Within DFT (LDA), Pt substituting for Au in LaAuCu4 (F-43m) (1 in 4) is found to have an average DOS within approximately ±0.4 eV of the Fermi level of 0.477 states/eV per atom. Zn substituting for Cu (site 2 of 2) in CoNi5Cu4 (P4/mmm) (25% Zn) was studied in DFT (LDA), where its average DOS within approximately ±0.4 eV of the Fermi level equals 1.075 states/eV per atom, its spin polarization near E_F equals -21.21 %, its total spin moment per cell equals 2.614 Bohr magnetons and its max. atomic spin moment m_s equals 1.588 Bohr magnetons. Br substituting for S (4-fold site) in V3S4 (P63/m) (6.25% Br) was studied in optB88-vdW, where its average DOS within approximately ±0.4 eV of the Fermi level equals 0.543 states/eV per atom. Pd_Si in Cr3Si-type Mo3Si (1 in 8) was studied in DFT-PBEsol, where its average DOS within approximately ±0.4 eV of the Fermi level equals 0.482 states/eV per atom. RuMoV2 (#123) was studied in r2SCAN+SOC, where its average DOS within approximately ±0.4 eV of the Fermi level equals 0.613 states/eV per atom. Neutral V_Ba in Au3Ba2 (#166) (35-atom cell) was studied in DFT-PBEsol, where its average DOS within approximately ±0.4 eV of the Fermi level equals 0.480 states/eV per atom. Within DFT (LDA), RuPd3Si3Ge (Pm) is found to have an average DOS within approximately ±0.4 eV of the Fermi level of 0.299 states/eV per atom. Bi_Ti in Ti6N2O (#162) (16.7% Bi) was studied in DFT-r2SCAN, where its average DOS within approximately ±0.4 eV of the Fermi level equals 0.465 states/eV per atom. Within r2SCAN+SOC, La_Ba in BaSbAs (#11) (1 in 8) is found to have an average DOS within approximately ±0.4 eV of the Fermi level of 0.272 states/eV per atom. Within DFT-HSE06, Zr3Hf3CN5 (#156) is found to have an average DOS within approximately ±0.4 eV of the Fermi level of 0.242 states/eV per atom. Within DFT-HSE06, Ru4VNb3 (#123) is found to have an average DOS within approximately ±0.4 eV of the Fermi level of 0.661 states/eV per atom. Within DFT-HSE06, P_Te (site 1 of 6) in Mo3TiSe2Te6 (#156) (1 in 18) is found to have an average DOS within approximately ±0.4 eV of the Fermi level of 0.191 states/eV per atom. Ga2CuRh2MnTi2 (#115) was studied in HSE12, where its average DOS within approximately ±0.4 eV of the Fermi level equals 0.228 states/eV per atom. P substituting for Te in Pt2Bi3Te (P-3) (1 in 6) was studied in r2SCAN+SOC (remark: doubtful), where its average DOS within approximately ±0.4 eV of the Fermi level equals 0.466 states/eV per atom. Zr_Ti in Ru3Nb2Ti (#123) (1 in 4) was studied in OFR2, where its average DOS within approximately ±0.4 eV of the Fermi level equals 0.968 states/eV per atom. Ir3NiSi2 (P-4m2) was studied in r2SCAN+SOC, where its average DOS within approximately ±0.4 eV of the Fermi level equals 0.583 states/eV per atom. Neutral V_Zn (13-fold site) in Zn4CuAu2 (#166) (28-atom cell) was studied in DFT-PBEsol, where its average DOS within approximately ±0.4 eV of the Fermi level equals 0.269 states/eV per atom. Within DFT-HSE06, Se substituting for Te in Pd2AgTe4 (I41/amd) (1 in 16) is found to have an average DOS within approximately ±0.4 eV of the Fermi level of 0.446 states/eV per atom. P_S in GaAg2CaS4 (#121) (1 in 16) was studied in DFT-PBEsol, where its average DOS within approximately ±0.4 eV of the Fermi level equals 0.255 states/eV per atom. Neutral v_Se (next to 3 V) in V2PtSe6 (#12) (27-atom cell) was studied in rVV10, where its average DOS within approximately ±0.4 eV of the Fermi level equals 0.482 states/eV per atom, its spin polarization near E_F equals 47.69 %, its total spin moment per cell equals 7.956 Bohr magnetons and its max. atomic spin moment m_s equals 1.464 Bohr magnetons. La4ZrTi3Si4 (I-42m) was studied in vdW-DF2, where its average DOS within approximately ±0.4 eV of the Fermi level equals 1.248 states/eV per atom. Within DFT-HSE06, neutral La_Nb in Al4Nb2La (#139) (28-atom cell) is found to have an average DOS within approximately ±0.4 eV of the Fermi level of 0.475 states/eV per atom. Ti3NbCo8 (Cm) was studied in BEEF-vdW, where its average DOS within approximately ±0.4 eV of the Fermi level equals 1.448 states/eV per atom. Within DFT (LDA), Pb substituting for Mg in MgLaCuGa (F-43m) (1 in 8) is found to have an average DOS within approximately ±0.4 eV of the Fermi level of 0.424 states/eV per atom. Neutral V_Pt (site 1 of 3) in Sn3AuPt4Ca2 (#115) (30-atom cell) was studied in WC, where its average DOS within approximately ±0.4 eV of the Fermi level equals 0.464 states/eV per atom. Mn substituting for Ir in IrO2 (P42/mnm) (1 in 8) was studied in DFT (LDA), where its average DOS within approximately ±0.4 eV of the Fermi level equals 0.490 states/eV per atom, its spin polarization near E_F equals -1.80 %, its total spin moment per cell equals 1.9 Bohr magnetons and its max. atomic spin moment m_s equals 2.154 Bohr magnetons. Within r2SCAN+rVV10, neutral V_Pd in NiPdCo2 (#119) (32-atom cell) is found to have an average DOS within approximately ±0.4 eV of the Fermi level of 0.851 states/eV per atom, a spin polarization near E_F of -69.38 %, a total spin moment per cell of 39.43 Bohr magnetons and a max. atomic spin moment m_s of 2.115 Bohr magnetons. Ti10PtSb5 (I422) was studied in HSEsol, where its average DOS within approximately ±0.4 eV of the Fermi level equals 0.530 states/eV per atom. Al_Si (next to 1 C) in Ge3SiC (#8) (25% Al) was studied in DFT-r2SCAN, where its average DOS within approximately ±0.4 eV of the Fermi level equals 0.086 states/eV per atom. Within DFT-HSE06, a neutral Ta vacancy (3-fold site) in Ta4B3Sn (P63/mmc) (48-atom cell) is found to have an average DOS within approximately ±0.4 eV of the Fermi level of 0.202 states/eV per atom. Within DFT-r2SCAN, neutral Ru_Ge in RuNiLaGe2 (#119) (25-atom cell) is found to have an average DOS within approximately ±0.4 eV of the Fermi level of 0.624 states/eV per atom. Within DFT-PBEsol, Co_Cu in CuAg7 (#225) (1 in 4) is found to have an average DOS within approximately ±0.4 eV of the Fermi level of 0.358 states/eV per atom, a spin polarization near E_F of -22.95 %, a total spin moment per cell of 1.739 Bohr magnetons and a max. atomic spin moment m_s of 1.778 Bohr magnetons.